Computed values

| crystal | symmetry | theory | remark | formation energy [eV per atom] |
|---|---|---|---|---|
| IrPtCoAl3 intermetallic | P4mm | MACE-MPA-0 (machine-learned potential) | doubtful: it relaxed to a cell whose proportions differ from the given one's by over 8% | -0.82 |